MnTiVO₄ (space group Cm, no. 8), biaxially strained by -0.8% in the (010) plane
functional: DFT (PBEsol)
maximum first-shell O–neighbour separation r_max: 2.123 Å
strain perpendicular to the (010) plane: 0.659 %